{"compound": "initially bare amorphous HfO2, then modified (O replaced by 2 F: 7.5 per nm²)", "system": "recoil ejection of HfF5 from the surface, kick along the outward normal to the group HfF5 as a whole with ligands that it shared with its neighbours, which has 2 Hf-F and 4 F-Hf bonds to the surface and whose Hf lies 1.82 Å below the highest atom, 1.19 nm² cell at 0 K, one trajectory after a recoil of 16.5 eV", "method": "r²SCAN molecular dynamics", "remark": "may be off, as the trajectory didn't conserve energy well; a learned potential made the glass", "change in HfF₅ height from 0 to 15.78 fs [angstrom]": 0.52, "change in HfF₅ height from 0 to 31.91 fs [angstrom]": 1.01, "change in HfF₅ height from 0 to 50.57 fs [angstrom]": 1.51, "change in HfF₅ height from 0 to 73.06 fs [angstrom]": 2.05, "change in HfF₅ height from 0 to 95.57 fs [angstrom]": 2.55, "change in HfF₅ height from 0 to 118.37 fs [angstrom]": 3.02}